Simulation summary

## Gd2CN2O2 (P-3m1)
SevenNet-l3i5 (machine-learned potential) results
volume: 14.8 Å³ per atom

## rock-salt tantalum carbide (Fm-3m), -1.2% biaxial strain parallel to (111)
r²SCAN results
DOS within ~0.2 eV of E_F: 0.290 states/eV per atom
mean Fermi velocity ⟨v_F⟩: 10.25 10⁵ m/s
E(ε) − E(0): 6.890 meV atom⁻¹
half-trace of the in-plane stress tensor (compression negative): -8.447 GPa

## Co4CuSe8 (F-43m), -1% biaxial strain parallel to (111)
PBEsol+DMFT results
calculated band-gap energy: 0.00 eV

## PdInSb4 (P4/mmm)
TM results
DOS within ~0.2 eV of E_F: 0.443 states/eV per atom